r2SCAN+rVV10 predicts that Ag₄SiGeTe₆ [Cm] has a formation energy of -0.04 eV per atom.